We ran r2SCAN on the (110) surface of CoCu3Al4 in P4/mmm (10.3 Å film) and found that its work function is 4.66 eV. We ran r2SCAN on the Be2Hf (11-20) surface in P6/mmm, No. 191 (film thickness 7.5 Å) and found that its surface energy is 2.75 J/m2. We ran PBEsol on a substitutional H impurity at the O site (H(O)) (site 1 of 3) in Mg3V2O8 (magnesium orthovanadate) in Cmce, No. 64 (1 of 16 replaced) and found that its net spin moment of the cell is 1 μB and its largest spin moment on one atom is 0.583 μB. When the MgCd3Se3Te (11-20) surface in P3m1, No. 156 (film thickness 4.4 Å) is calculated with PBEsol, the electron affinity is 3.56 eV.